Formula & System & Functional & Remark & Result \\
\hline
SiH$_4$/Si(100)-(2×1) with OH and H on opposite ends of each dimer and every OH on the same side of the row & coverage 0.85 per nm², intact & rev-vdW-DF2//r2SCAN+rVV10 & not checked against measurements & adsorption energy (negative if bound) -0.25 eV \\
atomic H adsorbed on GaN(0001), with three F for every four top Ga atoms & coverage 0.95 per nm² & ωB97M-V//r2SCAN+rVV10 & not checked against measurements; distant slab atoms move, so it may depend on the cell's size; the slab has an unscreened polarization field; a bond of the surface opens & adsorption energy (negative if bound) -1.63 eV; adsorption energy (against half a free H2 molecule) 0.73 eV \\
CH2F2 adsorbed on amorphous Al2O3 with 7.2 OH per nm² & coverage 0.90 per nm², intact & RPBE-D3//r2SCAN+rVV10 & not checked against measurements; one small patch, and a learned potential made the glass; the surface is metastable, as it has a lower form & adsorption energy (negative if bound) -0.39 eV \\
H$_2$S on Cl-functionalized α-cristobalite SiO$_2$(101) (4.9 Cl per nm²) & coverage 0.61 per nm², intact & CCSD(T)-corrected RPA+rSE//r2SCAN+rVV10 & not checked against measurements & adsorption energy (negative if bound) -0.21 eV \\
NHNH* on Rh(211) & - & rev-vdW-DF2 & this method missed its lab check & adsorption energy (negative if bound) -2.66 eV; formation energy (against NH3(g) and H2(g)) 0.59 eV \\
Ir(acac)3 adsorbed on Ir(111) precovered with 11.2 Al per nm² & 1.61 nm² cell, acac: acetylacetonate & rev-vdW-DF2 & this method missed its lab check on clean surfaces; the search may have missed a lower arrangement of the layer & adsorption energy (negative if bound) -0.60 eV \\
H$_2$O on the (111) face of fluorinated bixbyite Y$_2$O$_3$ with 9.3 F/nm² & coverage 0.52 per nm², intact & ωB97M-V//r2SCAN+rVV10 & not checked against measurements; one of several forms of this termination & adsorption energy (negative if bound) -0.87 eV \\
bare m-HfO$_2$(-111) with adsorbed MoO$_2$Cl$_2$ & coverage 0.76 per nm², intact & ωB97M-V//r2SCAN+rVV10 & not checked against measurements & adsorption energy (negative if bound) -3.10 eV \\
CH4 adsorbed on amorphous Si2N2O with 1.7 NH2, 3.4 OH and 3.4 NH per nm² & coverage 0.85 per nm², intact & r2SCAN+rVV10 & not checked against measurements; one small patch, and a learned potential made the glass; the surface is metastable, as it has a lower form & adsorption energy (negative if bound) -0.20 eV \\
Al(CH3)3 adsorbed on Al-terminated RuAl(100) precovered with 1.2 (EtCp) per nm² & 1.61 nm² cell & r2SCAN+rVV10//rev-vdW-DF2 & the same calculation in rev-vdW-DF2 missed its lab check on clean surfaces; the search may have missed a lower arrangement of the layer & adsorption energy (negative if bound) -1.46 eV \\
distorted cubic TaN(100), bare, with adsorbed SiHCl$_3$ & coverage 0.65 per nm², intact & rev-vdW-DF2 & the same calculation in r2SCAN+rVV10 missed its lab check; partly dissociated, with a bond stretched by over 18%; the thin slab distorts; the surface is metastable, as it has a lower form; at best metastable, as a reacted form is lower in r2SCAN+rVV10 & adsorption energy (negative if bound) -2.77 eV \\
imidazole adsorbed on bare W(110) & coverage 0.88 per nm², intact & rev-vdW-DF2 & the same calculation in r2SCAN+rVV10 missed its lab check & adsorption energy (negative if bound) -2.52 eV \\
Ru(C2H5)Cp(CO)2 adsorbed on Ru(0001) precovered with 5.0 O per nm² & 1.59 nm² cell & r2SCAN+rVV10//rev-vdW-DF2 & the same calculation in rev-vdW-DF2 missed its lab check on clean surfaces & adsorption energy (negative if bound) -2.60 eV; change in adsorption energy from the clean surface (positive if weaker) 0.71 eV \\
HF(ads) on O-precovered Mo(110) with an O areal density of 6.2 × 10^14 cm⁻² & 1.12 nm² cell & r2SCAN+rVV10//rev-vdW-DF2 & the same calculation in rev-vdW-DF2 missed its lab check on clean surfaces & adsorption energy (negative if bound) -0.56 eV; change in adsorption energy from the clean surface (positive if weaker) -0.16 eV \\
Ta(NtBu)(NEt2)3 adsorbed on bare MgO(100) & coverage 0.57 per nm², intact & rev-vdW-DF2//r2SCAN+rVV10 & not checked against measurements & adsorption energy (negative if bound) -0.88 eV \\
Zn(C2H5)(dmap) adsorbed on Cu(111) & dmap: 1-dimethylamino-2-propoxide & r2SCAN+rVV10//rev-vdW-DF2 & the same calculation in rev-vdW-DF2 missed its lab check & adsorption energy (negative if bound) -1.98 eV; formation energy (against Zn(s), CH4(g), H2O(g), NH3(g) and H2(g)) 5.23 eV \\
SiH$_2$Cl$_2$ on the bare GaAs(110) surface & coverage 0.74 per nm², intact & r2SCAN+rVV10 & this method missed its lab check; at best metastable, as a reacted form is lower in r2SCAN+rVV10 & adsorption energy (negative if bound) -0.51 eV \\
AlMe2Cl adsorbed on bare Ge(100), with buckled dimers (p(2×2)) & coverage 0.78 per nm², intact & rev-vdW-DF2//r2SCAN+rVV10 & the same calculation in r2SCAN+rVV10 missed its lab check; counts from the monomer, though the vapour can be largely dimers; at best metastable, as a reacted form is lower in r2SCAN+rVV10 & adsorption energy (negative if bound) -1.28 eV \\
Ni(Me-amd)2 adsorbed on Ni/Si-terminated NiSi(111) precovered with 2.6 Si per nm² & 1.54 nm² cell, Me-amd: N,N'-dimethylacetamidinate & rev-vdW-DF2 & this method missed its lab check on clean surfaces; the surface itself rearranges & adsorption energy (negative if bound) -3.66 eV; change in adsorption energy from the clean surface (positive if weaker) 1.21 eV \\
AlMe3 adsorbed on hydroxylated tetragonal SrTiO3(001), SrO-ended, with 3.3 OH that bridge two Sr and 3.3 lattice OH per nm² & coverage 0.83 per nm², intact & r2SCAN+rVV10 & not checked against measurements; the real surface's reconstruction is left out; counts from the monomer, though the vapour can be largely dimers; the surface is metastable, as it has a lower form; a bond of the surface opens & adsorption energy (negative if bound) -2.63 eV \\
CH$_3$NHCHCH$_2$* on Ni(111) & - & r2SCAN+rVV10//rev-vdW-DF2 & the same calculation in rev-vdW-DF2 missed its lab check & adsorption energy (negative if bound) -1.71 eV; formation energy (against CH4(g), NH3(g) and H2(g)) 2.34 eV \\
SiH2(NHtBu)2 adsorbed on bare anatase TiO2(101) & coverage 0.52 per nm², intact & ωB97M-V//r2SCAN+rVV10 & not checked against measurements; at best metastable, as a reacted form is lower in r2SCAN+rVV10 & adsorption energy (negative if bound) -1.63 eV \\
adsorbed CO on a bare α-MoO$_3$ (010) surface & coverage 0.77 per nm², intact & r2SCAN+rVV10 & electrons probably enter the slab's conduction band, so it's sensitive to the cell and method; at best metastable, as a reacted form is lower in r2SCAN+rVV10; a bond of the surface opens & adsorption energy (negative if bound) -0.23 eV \\
NH2 adsorbed on fluorinated wurtzite ZnO(10-10), with 11.9 F per nm² & coverage 0.75 per nm², intact & rev-vdW-DF2//r2SCAN+rVV10 & not checked against measurements; the gap nearly closes, so it's sensitive to the cell and method; the surface is metastable, as it has a lower form; a bond of the surface opens & adsorption energy (negative if bound) -1.21 eV \\
ZnEt2 adsorbed on bare β-Mo2N(001) & coverage 0.69 per nm², intact & rev-vdW-DF2 & the same calculation in r2SCAN+rVV10 missed its lab check; the surface is metastable, as it has a lower form; at best metastable, as a reacted form is lower in r2SCAN+rVV10 & adsorption energy (negative if bound) -1.98 eV \\
H$_2$ on the bare TiN(100) surface & coverage 0.86 per nm², intact & r2SCAN+rVV10 & this method missed its lab check & adsorption energy (negative if bound) -0.17 eV \\
B2H6 adsorbed on β-Si3N4(0001) with 6.0 F and 6.0 NH per nm² & coverage 0.67 per nm², intact & rev-vdW-DF2//r2SCAN+rVV10 & not checked against measurements & adsorption energy (negative if bound) -0.25 eV \\
SiMeCl3 adsorbed on hydroxylated monoclinic ZrO2(-111), with 4.5 bridging OH per nm² & coverage 0.75 per nm², intact & HSE06-D3//r2SCAN+rVV10 & not checked against measurements; partly dissociated, with a bond stretched by over 18%; at best metastable, as a reacted form is lower in r2SCAN+rVV10; a bond of the surface opens & adsorption energy (negative if bound) -2.11 eV \\